DFT results

We ran r²SCAN on AlIn3P4 (Cmce) and found that its formation energy from the elements is -0.08 eV/atom.
When Al2BiSbO8 (Cmmm, No. 65) is calculated with DFT-LDA (remark: doubtful: it includes the strain energy of another functional's geometry), the formation energy from the elements is -2.20 eV/atom.
We ran r²SCAN on Zn2CuAg12 (Immm, No. 71) and found that its formation energy from the elements is 0.02 eV/atom.
When ordered Cs3PSe2.5S0.5 (Cm, No. 8) is calculated with GGA-PBEsol, the formation energy from the elements is -0.90 eV/atom.
When Ca2RuH6 (Fm-3m, No. 225) is calculated with r²SCAN, the formation energy from the elements is -0.71 eV/atom.
When Y2Co2In (P4/mbm, No. 127) is calculated with r²SCAN (remark: doubtful: it relaxed to a cell whose proportions differ from the given one's by over 8%), the formation energy from the elements is -0.28 eV/atom.
We ran SevenNet-0 (machine-learned potential) on VCr (Fd-3m, No. 227) and found that its formation energy from the elements is -0.08 eV/atom.
We ran MACE-MPA-0 (machine-learned potential) on AgAlSiTeSe3 (P1, No. 1) and found that its formation energy from the elements is -0.46 eV/atom.
We ran PET-OMat-S (machine-learned potential) on Rb2CuAuI2Br4 (Fmmm, No. 69) and found that its formation energy from the elements is -0.95 eV/atom.
We ran optB88-vdW on AuAl (P63/mcm, No. 193) (remark: doubtful: it includes the strain energy of another functional's geometry) and found that its formation energy from the elements is -0.36 eV/atom. In experiments on AuAl (phase not stated), the formation enthalpy is -77.4 kJ/mol, or -0.401 eV/atom (assumed ordered).
When Ti2Rh5Si (Pbam, No. 55) is calculated with SevenNet-l3i5 (machine-learned potential), the formation energy from the elements is -0.86 eV/atom.
When NaLuO2 (R-3m, No. 166) is calculated with GGA-PBEsol, the formation energy from the elements is -2.85 eV/atom.
When W3PN2 (P-62c, No. 190) is calculated with RPA@r2SCAN, the formation energy from the elements is 0.09 eV/atom.
We ran GGA-PBEsol on ZrSc2Pt3Zn3 (Amm2, No. 38) and found that its formation energy from the elements is -0.87 eV/atom.
We ran LAK on MgPb6S7 (C2/m, No. 12) (remark: doubtful: it includes the strain energy of another functional's geometry) and found that its formation energy from the elements is -0.87 eV/atom.
When Mg4Pt2GaSi (P-6m2) is calculated with GGA-PBEsol, the formation energy from the elements is -0.65 eV/atom.